First-principles data

compound; symmetry; functional; remark; net magnetic moment [μB/atom]
Ga2PbGeS6; No. 1; r2SCAN+rVV10; -; 0.00
La3Ga; Pm-3m; DFT-r2SCAN; the magnetic order is undecided; 0.11
Lu(OH)3; P63/m; DFT-r2SCAN; -; 0.00
BiTlHf6; No. 225; DFT-r2SCAN; -; 0.00
NbTaK2O6; No. 8; r2SCAN+rVV10; -; 0.00
LaRuSn; P4/nmm; DFT-PBEsol; -; 0.00
Ag2CuRb3P2; No. 12; DFT-r2SCAN; -; 0.00
PbTh2; No. 62; DFT-r2SCAN; -; 0.00